DFT results

## Na3SbO3 [I-43m], Na on Sb's site, in the growth that favours it most
r²SCAN with HSE06 band edges results
remark: further charges may be stable
formation energy with Fermi level at valence band top (charge 0): 3.54 eV
formation energy with Fermi level at valence band top (charge -1): 4.84 eV
formation energy with Fermi level at valence band top (charge -2): 7.03 eV

## scheelite-type ZnSrF4, point defect S_F, in the growth that favours it most
r²SCAN with HSE06 band edges results
remark: further charges may be stable
formation energy with Fermi level at valence band top (charge +3): -6.29 eV
formation energy with Fermi level at valence band top (charge +2): -3.19 eV
formation energy with Fermi level at valence band top (charge +1): -0.68 eV
formation energy with Fermi level at valence band top (charge 0): 2.52 eV
formation energy with Fermi level at valence band top (charge -1): 6.25 eV